formula; system; functional; remark; ΔGPC relative to isolated reactants (T = 25 °C) [kJ/mol]
the aqueous cleavage of the Ge-Ge bond of Ge(GeH3)(OH)2-GeH3 (a cluster model of germanium) by HF2⁻; 4 further explicit waters, etchant at 1 mol/L, associative path; r2SCAN-D4/SMD//B3LYP-D4; this method missed its lab check; 8.1